When intermetallic CaSn [Cmcm] is calculated with revPBE (remark: doubtful), the average band velocity magnitude at EF is 3.854 10⁵ m/s.
When intermetallic Au2CuIn [P3m1] (keeping the Au2AgIn lattice) is calculated with WC, the average band velocity magnitude at EF is 9.645 10⁵ m/s.